Simulation summary

A thin film exposing the (100) face of Ca1 Ru1 Sn1 (ca. 9 Å thick, in the ordered crystal's own setting, outermost Ca sites occupied by Sr) was studied in HISS, where its workfunction equals 3.14 eV.
Within HSE06, a thin film exposing the (110) face of Mo3 Ta1 Ti2 (approximately 9 Å thick, with Nb on the outermost Ti sites) is found to have a workfunction of 4.65 eV.